Computed values

NbMoN2 (Pnnm, orthorhombic) by rev-vdW-DF2 (remark: doubtful: it includes the strain energy of another functional's geometry) => E − E(P-3m1 order, 25% unlike pairs) -11.25 meV/atom
Pt2SSe3 (P-3m1), P-3m1 order with 12% unlike pairs by DFT (r2SCAN) (remark: doubtful: it includes the strain energy of another functional's geometry) => E − E(P-3m1 order, 25% unlike pairs) -0.822 meV/atom